First-principles data

N_i in an m-HfO$_2$(010) stack with TiN(001) electrodes on both sides, 2.1 Å from the electrode's outer plane at interface 1, 9.4×10¹³ per cm² by LAK (remark: one site in one model; the defect moves or rebonds away from this site) → Bader electrons gained by the electrode from the defect -1.46, Bader partial charge of N -1.86 e
substitutional Nb at the Al site in an amorphous Al$_2$O$_3$ stack between Mo(110) electrodes with 6.2 extra O/nm², 2.1 Å from the electrode's outer plane at interface 1, at a site bonded to 5 O, 8.9×10¹³ per cm² by HSE06 (remark: one site in one model) → Bader electrons gained by the electrode from the defect 0.27, Bader partial charge of Nb 2.08 e
C_i in a supercell of m-ZrO$_2$(010) between TiN(001) electrode slabs with an added 5.5 O per nm², 1.3 Å from the electrode's outer plane at interface 1, 9.2×10¹³ per cm² by HSE06 (remark: one site in one model) → Bader electrons gained by the electrode from the defect 1.66, Bader partial charge of C 2.03 e
La_Zr in an MIM capacitor (orthorhombic Hf$_{0.5}$Zr$_{0.5}$O$_2$ insulator, TiN(111) electrodes), 2.5 Å from the electrode's outer plane at interface 1, at a site bonded to 6 O, 6.3×10¹³ per cm² by PBEsol (remark: one site in one model) → Bader electrons gained by the electrode from the defect 0.08, Bader partial charge of La 1.81 e
an O vacancy in a stack of amorphous HfO2 between W(110) electrodes, 1.3 Å from the electrode's outer plane at interface 2, at a site bonded to 1 Hf + 3 W, 8.8×10¹³ per cm² by HSE06 (remark: one site in one model) → Bader electrons gained by the electrode from the defect 1.07
N_O in an amorphous-SiO$_2$ stack between Ru(0001) electrodes carrying 1.1×10¹⁴ additional O per cm², 6.9 Å from the electrode's outer plane at interface 1, in the amorphous SiO2, at a site bonded to 2 Si, 10.5×10¹³ per cm² by r2SCAN (remark: one site in one model; a level is partly filled, so the charge isn't a whole one) → Bader electrons gained by the electrode from the defect -0.38, Bader partial charge of N -2.12 e
interstitial O in a stack of monoclinic HfO2(001) between TaN(001) electrodes, 2.0 Å from the electrode's outer plane at interface 2, 7.5×10¹³ per cm² by r2SCAN (remark: one site in one model; unstable Bader basins) → Bader electrons gained by the electrode from the defect -0.60, Bader partial charge of O -1.33 e
H_O in an amorphous-Al$_2$O$_3$ stack between W(110) electrodes carrying 6.2×10¹⁴ additional O per cm², 1.5 Å from the electrode's outer plane at interface 1, at a site bonded to 1 Al + 3 W, 8.8×10¹³ per cm² by HSE06 (remark: one site in one model; the defect moves or rebonds away from this site; unstable Bader basins) → Bader electrons gained by the electrode from the defect 0.63, Bader partial charge of H -0.60 e